Simulation summary

Task: estimate the PW6B95-D3(BJ)//ωB97X-D3(BJ) (ωB97X-V for some structures) result for the complex of MoO2(C2H5)2 with Zn(C2H5)Cl formed when MoO2(C2H5)Cl and Zn(C2H5)2 exchange ligands in the gas phase (2S+1 = 1) (remark: not checked against measurements).
Answer: relative enthalpy ΔH at 298 K (isolated reactants taken as zero) -108.1 kJ mol⁻¹

Q: What does RPBE//r2SCAN+rVV10 give for the etch step (*Si)GeCl3 + *Si-Cl → *Si-*Si + GeCl4(g), where the two that stay were already bonded before the step (GeCl4 leaving, with a neighbour's Cl; once the site has reacted with 2 HCl) on Si0.5Ge0.5(100)(2×1) with two Cl per dimer (one on each atom) (at the Ge atom initially coordinated to three Cl at 2.15, 2.15 and 2.15 Å and one Si at 2.43 Å, breaking the 2.43 Å bond, 1.22 nm² supercell) (remark: r2SCAN+rVV10 missed its lab check on desorption; includes the strain of a crowded layer; may include the relief of strain in an etched pit; one random arrangement of the alloy)?
A: The reaction energy to separated products is -0.16 eV.

Task: estimate the PBE0-D3(BJ)/SMD//B3LYP-D4 result for the combined attack of HF and H3O⁺ in water that cleaves the Mo–N bond of the oxidized molybdenum nitride surface model MoO2(OH)-NHMoO2OH (with 3 extra waters treated explicitly, 1 mol L⁻¹ preassembled etchant, metal first coordinates the incoming group) (remark: this method missed its lab check; includes the metal's uptake of water; the metal may hold too few waters; forms with a further bridge, which can be much lower, were left out).
Answer: G_rel of the reactant complex (RC) at 25 °C, with the infinitely separated reactants set to zero 15.6 kJ mol⁻¹, relative Gibbs energy of TS1 (Mo-F bond forming and H transfer, 25 °C, separated reactants taken as zero) 27.7 kJ mol⁻¹, Gibbs free energy of the intermediate (bond intact, new non-water ligand on the metal) relative to the separated reactants at 25 °C -17.2 kJ mol⁻¹, G_rel(TS2) at 25 °C (Mo–N bond rupture, isolated reactants = 0) 11.5 kJ mol⁻¹ and G_rel of the product complex (25 °C, reference: infinitely separated reactants) -72.5 kJ mol⁻¹

Q: What does RPBE at r2SCAN's lattice give for a complex of O-site C and Zr-site Y (C_O–Y_Zr) in monoclinic ZrO2 (charge +2, at a 3-fold site of O, C1 symmetry, local vibrational mode: the 2nd highest of 2, mainly a stretch of O-C) (remark: its lab check passed, but had no case like this)?
A: The harmonic wavenumber ν̃ is 916 cm-1.

Q: What does DFT-r2SCAN give for an O atom (bonded to 3 In and 1 Ga; 2.64 Å from the defect) at an O vacancy (charge 0; the missing O was bonded to 1 In, 2 Ga and 1 Zn; nearest metals Ga at 1.6 Å, Ga at 1.6 Å, In at 2.2 Å, Zn at 2.4 Å and In at 3.7 Å) in amorphous InGaZnO_x (In/Ga/Zn molar ratio 2/1/1) (remark: not checked against measurements; a learned potential made the glass; with the core hole its sign may differ)?
A: The O 1s BE shift (initial state only) vs. mean O BE of the defect-free film is 0.17 eV and the initial-state O 1s core-level shift (CLS) from the same atom's binding energy in the pristine structure is 0.18 eV.

Q: What does r2SCAN+rVV10 give for the reaction Sn-O + H2O → Sn-OH + H-O of one molecule with one Sn-O bond in amorphous SnO2 (at one 1.93 Å bond picked for a low transition state, with the attacked Sn bonded to 5 O, and the leaving O to 2 Sn at an angle of 128° to the bond, in the product) (remark: a learned potential made the glass; other bonds change too; the attacked bond doesn't fully break)?
A: The net charge on the attacked Sn by Bader partitioning is 2.60 e, the net Bader charge on the departing O is -1.30 e, the Bader charge on the O atom of the molecule is -1.33 e and the QTAIM charge of the transferred H atom is 0.66 e.

Task: estimate the DD-PBE0 on HSE06 geometries result for a complex of O-site C and Hf-site Y (C_O–Y_Hf) in monoclinic HfO2 in P21/c, monoclinic (charge +2, spin 1/2, on the O site with 3 Hf at a mean 2.08 Å, about C1 symmetry, nucleus: Hf with 6 O at 2.03 to 2.28 Å and 1 C at 2.52 Å, 2.52 Å from the atom with the most spin).
Answer: spin density integrated over the atom's Voronoi cell 0.051 electrons

Q: What does a collision-limit estimate on r2SCAN-D4//PBE0-D3(BJ) with Lindemann falloff give for the gas-phase reaction CHCCHCCO → CHCCCCO + H (remark: not checked against measurements)?
A: The log10 of the upper limit to the rate constant in s⁻¹ at 300 °C in 100 Pa of N2 is -11.6.

Q: What does RPBE on r2SCAN geometries give for a single interstitial Pd atom in a-W4N (largest interstitial voids as initial sites, relaxed, arithmetic mean over sites) (remark: not checked against measurements; a learned potential made the glass; an estimate, as the glass settled further at some sites)?
A: The insertion energy relative to bulk Pd is 0.82 eV.

Q: What does a mean-field microkinetic model on r2SCAN+rVV10//rev-vdW-DF2 (worse than guessing on published processes) give for thermal ALD of Ir on Ir(100) from Ir(MeCp)(cod), then HCOOH (doses: 10 Pa for 2 s then 100 Pa for 10 s, with 5 s purges, cod: 1,5-cyclooctadiene) (remark: this model missed its lab check; the model has no sink for the precursor's carbon, so any that stays limits growth; self-limited growth, with solid C favoured)?
A: The net per-cycle Ir growth at 400 °C is 0.54 atoms/nm².

Q: What does DFT-HSE06 give for a near-interface Si vacancy in Al2O3/Si(001) (4.6 Å into the Si from interface 2, the lower (001) face of Si against Al2O3, at a site bonded to 4 Si) (remark: one site in one model; a nearby site is lower; a lower state of another sort isn't counted; this method missed its lab check)?
A: The thermodynamic transition level ε(0/-1) relative to the Si valence band maximum is 0.79 eV, the thermodynamic transition level (0/-1), energy below the conduction band minimum of Si is 0.34 eV, the defect level (0/-1) above EV of a-Al2O3 is 4.20 eV and the conduction band minimum of amorphous Al2O3 minus the (0/-1) charge transition level is 1.23 eV.

Task: estimate the DFT-HSE06 result for a complex of Si-site Ga and interstitial C (Ga_Si–C_i) in 4H-SiC (ground-state structure at each charge state q) (remark: not checked against measurements).
Answer: (0/−1) acceptor level above the valence band 2.02 eV, pressure coefficient of ε(0/-1) − EV 1 meV/GPa and pressure dependence of the (0/-1) level depth below EC, d(EC − ET)/dP 1 meV/GPa

Q: What does rev-vdW-DF2 give for CC(CF3)O on Rh(100)?
A: The net atoms-in-molecules (AIM) charge of the adsorbate is -0.78 e, the adsorption-induced work function shift Δφ for a surface area of 1.16 nm² per adsorbate is 0.39 eV and the highest adsorbate normal-mode frequency (harmonic approximation) is 1272 cm-1.

Q: What does LAK on r2SCAN geometries give for a Ga atom (bonded to 4 O; 3.41 Å from the defect) at interstitial H (charge -1; as a hydroxyl; nearest metals Ga at 2.4 Å, Ga at 2.5 Å, Ga at 2.8 Å, Ga at 3.0 Å and Ga at 3.0 Å) in Ga2O3 in the amorphous phase (remark: such values missed their lab check; a learned potential made the glass; metals trap two of the electrons; includes a lasting rearrangement of the glass)?
A: The nuclear quadrupole coupling constant C_Q of ⁷¹Ga is 9.3 MHz.

Task: estimate the r2SCAN+rVV10 result for a surface O atom (bonded to Si, and to Si of the adsorbate; 0.3 Å below the adsorbate-free surface's top heavy atom) beside the adsorbed product of the step O-SiHMe(OEt)* + O3 → O-SiMe(OEt)(OOOH)* (earlier: SiHMe(OEt)2 binds at O-H and loses OEt as EtOH) on silanol-terminated SiO2 (α-cristobalite, (101) face) with 4.9 single ≡Si–OH sites per nm² (surface coverage 0.61 nm⁻²) (remark: the product may have lower forms).
Answer: O-Si bond distance 1.61 Å and O–Si bond length to the adsorbate 1.61 Å

Q: What does DFT-HSE06 give for B-site Mn (Mn_B) in BN in F-43m, cubic (charge -1, spin 5/2, about Td symmetry, nucleus: N with 4 B at 1.56 to 1.59 Å, 3.0 Å from the atom with the most spin, mean of 12 alike)?
A: The a_iso(¹⁴N) is 0.41 MHz, the dipolar hyperfine coupling T of ¹⁴N (A∥ = A_iso + 2T) is 0.22 MHz, the ¹⁴N quadrupole coupling constant e²qQ/h is -0.20 MHz, the η_EFG is 0.87, the spin density integrated over the atom's Voronoi cell is 0.007 electrons and the net s-electron spin within the atom's projector augmented-wave sphere is 0.001 electrons.